crystal; symmetry; system; functional; remark; result
In7Pd2Sc; I4/mmm; -; SevenNet-0 (machine-learned potential); -; lowest optical phonon at the zone centre (negative if imaginary) 30.69 cm⁻¹
(11-20) NbTiCAs surface; P-6m2; 8.1 Å thick; rMS-RPBEl; -; work function 3.80 eV
Pb2BaBr3I3; P-6; -; r2SCAN; -; bulk modulus 33 GPa
(100) SnAuCu surface; I4/mmm; 8.2 Å thick; HSE06; doubtful: the k-mesh, or the interpolation on it, may be too coarse; work function 4.38 eV
YSc2Al3N6; P-3m1; -; PBEsol; -; "lattice constant a 3.069 Å; lattice constant c 15.07 Å"
(100) In3Ti surface; I4/mmm; 4.2 Å thick; LDA; -; work function 4.20 eV
Cu2TlAlS4; I-4; -; r2SCAN; -; bulk modulus 74 GPa
CsScCdCl6; P312; -; PET-OMat-S (machine-learned potential); -; lowest optical phonon at the zone centre (negative if imaginary) 41.56 cm⁻¹
Ag2Y3Si4; C2/m; neutral missing silver atom, 27-site supercell, all Δμ = 0 relative to the elemental phases; r²SCAN+SOC; doubtful: it includes the strain energy of another functional's geometry; formation energy 0.80 eV
Ga2AlIr6Ca6; Immm; -; r2SCAN; -; computed band gap 0.00 eV
CoCuAl2; Fm-3m; neutral Al-on-Co antisite, 32-atom cell; PBEsol; -; density of states within about 0.4 eV of the Fermi level 0.424 states/eV per atom
ReRb2FCl5; I4mm; neutral missing rubidium atom, 36-site supercell, all Δμ = 0 relative to the elemental phases; r2SCAN; doubtful: the cell's symmetry or starting geometry may have kept it from a lower structure; formation energy 4.56 eV
Pt; Fm-3m; (110) surface, 9.7 Å film; HSE06; -; density of states within about 0.2 eV of the Fermi level 1.017 states/eV per atom
Ag2ZnCl4; I-4; -; PBEsol+D3; -; "computed widest gap near the Fermi level 2.068 eV; computed gap between filled and empty levels 2.068 eV"
Nb3AsSe3; P6_3/m; substitutional lead on the arsenic site, 1 in every 4 substituted; PET-OMAD-S (machine-learned potential); -; substitution energy 2.63 eV
NbMo3Se6Te2; P1; Cl substituting for Se (site 1 of 6), 1 in 12; HSE06+D3(BJ); -; substitution energy 0.62 eV
(010) Ni5Ge surface; Cmmm; 20.7 Å thick; HSE06; doubtful: it includes the strain energy of another functional's geometry; surface energy 2.03 J/m2
Fe2VC; Pna2_1; -; PBEsol; -; volume 9.3 Å³/atom
(10-10) Ag3Y3Si2Ge surface; P-62m; 6.0 Å thick; r2SCAN; -; work function 3.02 eV
InNi4Pd; F-43m; substitutional copper on the nickel site, 6.25% Cu-doped; BEEF-vdW; -; density of states within about 0.4 eV of the Fermi level 1.105 states/eV per atom
HfZr2MoC4; R3m; (11-20) surface, 8.1 Å film; r²SCAN+SOC; -; density of states within about 0.2 eV of the Fermi level 0.285 states/eV per atom
(110) Si4C3Ge surface; Pmc2_1; 8.6 Å thick; r2SCAN; -; computed smallest direct gap 1.335 eV
HgEu; Pm-3m; neutral missing europium atom, 32-atom simulation cell, Hg-rich chemical potentials; r2SCAN; -; formation energy 0.80 eV
Al2CS; P-4m2; substitutional mercury on the aluminum site, 1 in every 16 substituted; LDA; doubtful: it includes the strain energy of another functional's geometry; substitution energy 3.63 eV
La2Pd2Ge; P4/mbm; -; MACE-MPA-0 (machine-learned potential); without LO-TO splitting; highest zone-center phonon frequency 156 cm-1
(101) GaFe5Ti4 surface; P4/mmm; 11.4 Å thick; PBEsol; -; computed band gap 0.00 eV
Nb3TeCl7; -; neutral missing chlorine atom (site 3 of 3) in a sheet, calculated in a cell of 33 atoms; HSE12; -; "computed widest gap near the Fermi level 1.419 eV; computed gap between filled and empty levels 1.419 eV; net spin moment of the cell 1 μB; largest spin moment on one atom 0.241 μB"
(100) Sc4GeS3 surface; I4/mmm; 13.1 Å thick; PBEsol; -; work function 3.31 eV
CoIrTiSi; F-43m; -; r2SCAN; not the ground state; largest spin moment on one atom 1.655 μB
(010) Al2InB2As5 surface; Cm; 7.5 Å thick; BEEF-vdW; -; computed band gap 1.01 eV
(111) vacancy-ordered double perovskite HfRb2Cl6 surface; -; 11.7 Å thick; r²SCAN+rVV10; -; computed smallest direct gap 4.614 eV
SnAl4Au3Y2; P-4m2; neutral missing aluminum atom (site 1 of 3), 40-site supercell, all Δμ = 0 relative to the elemental phases; LDA; doubtful: it includes the strain energy of another functional's geometry; formation energy 2.69 eV